Q: What does DFT (r2SCAN) give for AlNO$_{4}$ (#4) (remark: doubtful)?
A: The hole effective mass (harmonic mean over directions) is 3.536 m_e.

Q: What does HISS give for Cd$_{2}$Sn$_{2}$PSb$_{3}$ (#5)?
A: The hole effective mass (harmonic mean over directions) is 0.101 m_e.

Q: What does r²SCAN+D3(BJ) give for BaNb2O6 (C2/m) (remark: doubtful)?
A: The hole effective mass (harmonic mean over directions) is 1.412 m_e.

Task: estimate the r²SCAN+D3(BJ) result for Mg$_{2}$SnGeO$_{6}$ (#146).
Answer: hole effective mass (harmonic mean over directions) 1.875 m_e

Q: What does DFT (r2SCAN) give for the indium gallium aluminum antimonide InGa$_{2}$Al$_{2}$Sb$_{5}$ (#119)?
A: The hole effective mass (harmonic mean over directions) is 0.113 m_e, the modulus of rigidity (Hill average) is 30.55 GPa, the Young's modulus (Voigt–Reuss–Hill average) is 76.79 GPa, the stiffness matrix element C11 is 99.02 GPa and the stiffness matrix element C12 is 20.40 GPa.

Task: estimate the DFT-PBEsol result for BaSr$_{3}$Cl$_{4}$Br$_{4}$ (#107) (remark: doubtful).
Answer: hole effective mass (harmonic mean over directions) 0.932 m_e

Task: estimate the rVV10 result for the silver zinc chloride AgZnCl$_{3}$ (#36) (remark: doubtful).
Answer: hole effective mass (harmonic mean over directions) 2.655 m_e

Task: estimate the DFT (r2SCAN) result for Al$_{3}$P$_{2}$As (#44).
Answer: hole effective mass (harmonic mean over directions) 0.363 m_e

Q: What does r²SCAN+D4 give for Ca$_{3}$BiBrCl$_{2}$ (#123)?
A: The hole effective mass (harmonic mean over directions) is 0.355 m_e.

Task: estimate the optB88-vdW result for the lithium copper hafnium bromide LiCuHfBr$_{6}$ (#146).
Answer: hole effective mass (harmonic mean over directions) 1.802 m_e

Q: What does DFT-PBEsol give for CsK2AgO2 (I4/mmm)?
A: The hole effective mass (harmonic mean over directions) is 2.247 m_e, the modulus of rigidity (Hill average) is 10.78 GPa, the Young's modulus (Voigt–Reuss–Hill average) is 29.09 GPa, the stiffness matrix element C11 is 55.25 GPa and the stiffness matrix element C12 is 12.56 GPa.

Task: estimate the DFT (LDA) result for the potassium lithium titanium selenide K$_{2}$Li$_{2}$TiSe$_{4}$ (#21).
Answer: hole effective mass (harmonic mean over directions) 0.709 m_e